Simulation summary

crystal, theory, remark, electron barrier [eV], hole barrier [eV]
"Pt2Si on Si(001), with segregated W", r2SCAN with HSE06 band edges, this method failed its lab check, 0.57, 0.55
lanthanum fluorosulfide (001) [P4/nmm] covered by lanthanum monosulfide (100) [Fm-3m], r2SCAN+rVV10 with HSE06 band edges, this method failed a lab check: a barrier's change between two metals on one substrate, -0.18, 2.53